The (102) surface of GdZnAsO (space group P4/nmm) (ending in ZnO over As, from the bulk band edges) was studied in DFT-r2SCAN, where its electron affinity equals 2.8 eV.

Hydrogen in an interstitial position (H<sub>i</sub>) in CdZnTe<sub>2</sub> (space group P3m1) was studied in r2SCAN+rVV10 with HSE06 band edges, where its transition level above valence band (+1/-1) equals 0.87 eV and its transition level below conduction band (+1/-1) equals 0.82 eV.

Within r2SCAN+rVV10, a (100) slab of BiSbO<sub>3</sub> (space group Pnnm) (terminated by Bi over Sb, from the bulk band edges) is found to have an electron affinity of 1.9 eV.

Within r2SCAN+rVV10 with HSE06 band edges, F on S's site in galena (PbS) (space group Fm-3m) (in the growth that favours it most) (remark: further charges may be stable) is found to have a formation energy with Fermi level in mid gap of 0.46 eV.

Silicon on the boron site (Si<sub>B</sub>) in Al<sub>7</sub>BN<sub>8</sub> (space group Cm) (in the growth that favours it most) was studied in r2SCAN with HSE06 band edges, where its formation energy with Fermi level at valence band top (charge +1) equals -5.03 eV.

Within DFT-HSE06, a (11-1) slab of GeSi<sub>2</sub>S<sub>6</sub> (space group C2/c) (terminated by S over S and SiS, from the bulk band edges) is found to have an ionization potential of 6.7 eV.

A (01-18) slab of CdInSbTe (space group R3m) (terminated by CdInSbTe over CdInSbTe) was studied in r2SCAN+rVV10, where its mean surface energy equals 0.46 J/m² and its mean tensile surface stress averaged over directions equals 0.4 N/m.

The (10-10) surface of Cd2TeSe (space group P3m1) (ending in CdSe over CdTe, from the bulk band edges) was studied in DFT-HSE06, where its ionization potential equals 5.8 eV.

Within DFT-r2SCAN, a (20-1) slab of CrRh<sub>2</sub>Se<sub>4</sub> (space group C2/m) (terminated by Se over Rh, Se and Cr) is found to have a work function of 4.9 eV.

Magnesium on the aluminum site (Mg<sub>Al</sub>) in wurtzite aluminium arsenide (space group P6<sub>3</sub>mc) was studied in r2SCAN with HSE06 band edges, where its transition level above valence band (0/-1) equals 0.09 eV and its transition level below conduction band (0/-1) equals 2.30 eV.

Lithium on the zinc site (Li<sub>Zn</sub>) in InGaZnO<sub>4</sub> (indium gallium zinc oxide) (space group P2/m) (an ordered alloy) was studied in DFT-HSE06, where its transition level above valence band (+1/0) equals 0.19 eV, its transition level below conduction band (+1/0) equals 2.79 eV, its transition level above valence band (0/-1) equals 0.60 eV and its transition level below conduction band (0/-1) equals 2.39 eV.

Within DFT-HSE06, a (311) slab of Y<sub>2</sub>ZnO<sub>4</sub> (space group C2/m) (terminated by 2 Y over ZnO<sub>4</sub>, from the bulk band edges) is found to have an electron affinity of 1.2 eV.

Fluorine on the oxygen site (F<sub>O</sub>) in WOBr<sub>4</sub> (tungsten tetrabromide oxide) (space group I4) (in equilibrium with the phases into which the crystal would decompose) was studied in r2SCAN+rVV10 with HSE06 band edges (remark: further charges may be stable), where its formation energy with Fermi level at valence band top (charge +1) equals -1.73 eV.

Within DFT-r2SCAN, a random alloy of Ni<sub>0.767</sub>Ta<sub>0.233</sub>B (space group Cmcm) (remark: The cell didn't keep the structure that is given, since its atoms moved up to 1.1 Å from their sites, so its values are those of a distorted form) is found to have a volume of 9 Å³/atom.

The selenium vacancy (V<sub>Se</sub>) in BaYCuTe<sub>2</sub>Se (space group Cmcm) was studied in r2SCAN+rVV10 with HSE06 band edges (remark: further charges may be stable), where its zero phonon line (hole capture at charge +1) equals 1.07 eV and its relaxation energy (hole capture at charge +1) equals 1.36 eV.

A (010) slab of Cu<sub>2</sub>V<sub>2</sub>O<sub>7</sub> (copper divanadate) (space group Fdd2) (terminated by O over CuO) was studied in DFT-r2SCAN, where its moment within spheres of topmost atoms (Cu) equals 0.59 μB.

A (001) slab of parakeldyshite (Na<sub>2</sub>ZrSi<sub>2</sub>O<sub>7</sub>) (terminated by NaO over SiO) was studied in DFT-r2SCAN, where its surface energy equals 1.0 J/m2.

Within PBE0, the carbon-oxygen pair (C<sub>Si</sub>–O<sub>N</sub>) in β-trisilicon tetranitride (remark: C_Si–O_N(-7) can rearrange into a lower defect; the host may rearrange around C_Si–O_N(-7); C_Si–O_N(-7) may not be converged; some electrons of C_Si–O_N(-7) may be the host's own; C_Si(-4) can rearrange into a lower defect; some electrons of C_Si(-4) may be the host's own; C_Si(-4) may not be converged; the host may rearrange around O_N(-3); some electrons of O_N(-3) may be the host's own) is found to have a binding energy (positive if they attract) (C_Si(-4) + O_N(-3) → C_Si–O_N(-7)) of 0.38 eV.

Within DFT-r2SCAN, a (100) slab of MnFe<sub>2</sub>Ge<sub>2</sub> (space group Pmma) (terminated by FeGe<sub>2</sub> over MnFe and, on the other side, terminated by MnFe over FeGe<sub>2</sub>) is found to have a mean surface energy of 1.59 J/m² and a mean tensile surface stress averaged over directions of 0.6 N/m.

The neutral nickel vacancy (V<sub>Ni</sub>) in Co<sub>7</sub>NiSi<sub>16</sub> (space group Fm-3m) (Ni-rich) was studied in DFT-r2SCAN, where its unrelaxed formation energy equals 2.59 eV and its change of net moment equals 0.0 μB.

Within DFT-HSE06, a (110) slab of Ca<sub>3</sub>Mn<sub>2</sub>O<sub>7</sub> (space group Cmc2<sub>1</sub>) (terminated by O (out of CaO) over Ca (out of CaO) and O, from the bulk band edges) is found to have an ionization potential of 6.8 eV.

Within r2SCAN+rVV10 with HSE06 band edges, iron on the strontium site (Fe<sub>Sr</sub>) in Sr<sub>4</sub>BiI<sub>5</sub> (space group C2/m) (site 4i at 0.5 0 0.76, in the growth that favours it most) is found to have a formation energy with Fermi level in mid gap of 2.30 eV.

Within DFT-r2SCAN, Ca<sub>5</sub>(BO<sub>3</sub>)<sub>3</sub>F (space group Cm) is found to have a formation energy of -3.2 eV/atom.

Within DFT-r2SCAN, the (100) surface of CaIrSi3 (space group I4mm) (ending in CaIrSi3 over CaIrSi3) is found to have a work function of 4.1 eV.

Within DFT-r2SCAN, a self-trapped hole in KAg<sub>5</sub>S<sub>3</sub> (space group P-62c) (remark: no self-trapped carrier was found) is found to have a trapping energy of 0.00 eV.

A dilute Mg solute in orthorhombic Ag<sub>3</sub>Sn was studied in DFT-r2SCAN (remark: it replaces Sn), where its heat of solution at saturation equals 0.02 eV and its change of volume equals -5.6 Å³ per solute atom.

Within r2SCAN with HSE06 band edges, boron on the tantalum site (B<sub>Ta</sub>) in B-ditantalum pentoxide is found to have a transition level above valence band (+4/+3) of 0.19 eV, a transition level below conduction band (+4/+3) of 4.50 eV, a transition level above valence band (+3/+2) of 1.12 eV, a transition level below conduction band (+3/+2) of 3.57 eV, a transition level above valence band (+2/+1) of 1.15 eV and a transition level below conduction band (+2/+1) of 3.54 eV.

Within DFT-HSE06, a vacancy of O next to a vacancy of O in monoclinic HfO2 (space group P21/c) is found to have a transition level above valence band (+4/+3) of 3.16 eV, a transition level below conduction band (+4/+3) of 2.53 eV, a transition level above valence band (+3/+2) of 3.47 eV, a transition level below conduction band (+3/+2) of 2.22 eV, a transition level above valence band (+2/+1) of 3.61 eV and a transition level below conduction band (+2/+1) of 2.07 eV.

A (210) slab of WCoP (space group Pnma) (terminated by P over W) was studied in DFT-r2SCAN, where its work function equals 4.6 eV.

Within DFT-HSE06, chromium on the hafnium site (Cr<sub>Hf</sub>) in Hf<sub>3</sub>GeO<sub>8</sub> (space group P-43m) is found to have a transition level above valence band (-1/-2) of 4.12 eV, a transition level below conduction band (-1/-2) of 1.98 eV, a transition level above valence band (-2/-4) of 5.57 eV and a transition level below conduction band (-2/-4) of 0.54 eV.

The magnesium-zirconium pair (Mg<sub>Al</sub>–Zr<sub>Al</sub>) in corundum (aluminum(III) oxide) was studied in PBE0, where its transition level above valence band (+1/0) equals 0.75 eV, its transition level above valence band (0/-1) equals 6.95 eV and its transition level above valence band (-1/-2) equals 8.32 eV.

Within r2SCAN with HSE06 band edges, the potassium vacancy (V<sub>K</sub>) in K<sub>2</sub>HfH<sub>6</sub> (space group P-62m) (in equilibrium with the phases into which the crystal would decompose) (remark: further charges may be stable) is found to have a formation energy with Fermi level in mid gap of 1.96 eV.